Computed values

formula; space group; theory; remark; energy above the lowest-energy combination of other phases [meV per atom]
HgP; R-3m, No. 166; r2SCAN; with spin-orbit coupling; 67
NbAuAl2; P4/mmm; r2SCAN; with spin-orbit coupling; 41
ordered PbHf0.5Zr0.5O3; R3, No. 146; r2SCAN; with spin-orbit coupling; 41